Computed values

Task: estimate the r²SCAN+rVV10 result for a free-standing (111) slab of polar orthorhombic (Pca21) Hf0.5Zr0.5O2 with 2 cation layers ([001] polar axis, Hf and Zr on alternating atomic planes, pristine surfaces) (remark: not checked against measurements; includes the effect of the field from its faces' net charge).
Answer: excess stress per surface in the direction of the 7.14 Å cell edge (positive values tensile) 3.74 N/m, surface excess stress per side of the slab, at right angles to the 7.14 Å cell axis (negative if compressive) 3.55 N/m and excess shear stress per face along the 7.14 Å cell edge (absolute value) 0.13 N/m

Task: estimate the optB88-vdW//r²SCAN+rVV10 result for bis(cyclopentadienyl)dimethylhafnium adsorbed on a full inhibitor layer of bis(dimethylamino)dimethylsilane (bound by SiMe2(NMe2)2 → SiC4H12N* + C2H6N*; 1.3 per nm²) on clean (110) surface of tungsten (1.48 nm² of surface per supercell) (remark: not checked against measurements).
Answer: molecular adsorption energy (negative if bound) -0.89 eV

Task: estimate the PBEsol + dilute-defect thermodynamics result for an Al-on-Pt antisite defect in PtAl2 in Fm-3m (remark: not checked against measurements).
Answer: apparent activation energy of defect formation at 300 °C in the perfectly stoichiometric compound 1.13 eV, Arrhenius formation energy at 300 °C in Al-rich material (0.2 at.% excess Al) 0.05 eV and Arrhenius formation energy at 300 °C in Pt-rich material (0.2 at.% excess Pt) 1.66 eV

Task: estimate the r2SCAN result for the O-H pair (O_i–H_i) in cubic Y2O3 (charge -1, atom: O with 4 Y at 2.18 to 2.31 Å and 1 O at 2.65 Å, 2.7 Å from the defect).
Answer: ground-state partial charge on oxygen from Bader analysis -1.44 e and Δq_Bader(O) relative to the pristine bulk 0.03 e

Q: What does LDA give for AlN (wurtzite), Sc content 27.1% of cation sites ((0001) film, in-plane biaxial strain 0%, a single quasi-random Al35Sc13N48 configuration) (remark: not checked against measurements)?
A: The longitudinal sound velocity v33^D is 8.98 km s⁻¹.

Task: estimate the B2GP-PLYP-D3(BJ)//ωB97X-D3(BJ) result for the gas-phase ion-pair formation e⁻ + Si(OH)(OEt)2 → Si(OEt)2⁺ + OH⁻ + e⁻ (remark: not checked against measurements).
Answer: thermochemical threshold at 0 K 9.85 eV

Q: What does harmonic transition-state theory on RPBE//rev-vdW-DF2 give for the dissociation of adsorbed CH2NH into adsorbed CHNH and H on the Al/Co-terminated CoAl(110) surface?
A: The lg(k_fwd/s⁻¹) at 200 °C is 12.9, the lg(k_fwd/s⁻¹) at 300 °C is 13.0, the lg(k_fwd/s⁻¹) at 400 °C is 13.0, the log10 of the backward rate constant in site⁻¹ s⁻¹ at 300 °C and unit coverages is 7.5 and the log10 of the reactive sticking coefficient at 300 °C is 0.0.

Q: What does HSE06 at r²SCAN's lattice give for the vacancy-N pair (V_Al–N_O) in α-Al2O3 (charge +4, C1 symmetry, local vibrational mode: the 3rd highest of 3, mainly a stretch of O-N) (remark: its lab check passed, but had no case like this)?
A: The harmonic vibrational frequency is 1079 cm⁻¹.

Task: estimate the rev-vdW-DF2//r²SCAN+rVV10 result for GaMe3 adsorbed on Si(111), with one Cl on each top Si atom (intact molecule, surface coverage 0.87 nm^-2) (remark: not checked against measurements).
Answer: adsorption energy (negative if bound) -0.34 eV

Q: What does r²SCAN+rVV10//rev-vdW-DF2 give for the reaction (Cp)* → cyclo[CCHCHCHCH]* + H* on Si-terminated MnP-type RhSi(011) (axes b < a < c) (remark: the same calculation in rev-vdW-DF2 missed its lab check; the barrier may be too low, as DFT didn't follow the whole path)?
A: The forward barrier Ea,fwd, referenced to the adsorbed reactant is 1.31 eV.

Q: What does optB88-vdW//r²SCAN+rVV10 give for the reaction MoO2Cl2 → MoO2Cl* + Cl* at a full inhibitor layer of bis(dimethylamino)dimethylsilane (bound by SiMe2(NMe2)2 → SiC4H12N* + C2H6N*; 1.1 per nm²) on pristine TiN(100) (1.78 nm² of surface per supercell) (remark: not checked against measurements)?
A: The E(adsorbed products) − E(separated reactants) is -3.66 eV.

Q: What does ωB97M-V//ωB97X-D3(BJ) give for gaseous SiMe2(tBu) (name: (tert-butyl)dimethylsilicon)?
A: The E(cation, optimized) − E(cation, neutral geometry) is -1.01 eV and the energy of the relaxed anion relative to the anion at the neutral geometry is -0.57 eV.